formula; symmetry; theory; result
Na₂UGeSe₄; P2/m, no. 10; r2SCAN+rVV10; "electrons per atom (filled shells, U 6d) 2.4; electrons per atom (filled shells, U 5f) 2.9; band centre from the valence band top (filled shells, U 5f) -0.90 eV; electrons per atom (filled shells, Ge 4s) 1.9; band centre from the valence band top (filled shells, Ge 4s) -6.71 eV; electrons per atom (filled shells, Ge 4p) 1.8"
Ca₄PdN₂; Cmcm, no. 63; r²SCAN; energy of formation -0.81 eV/atom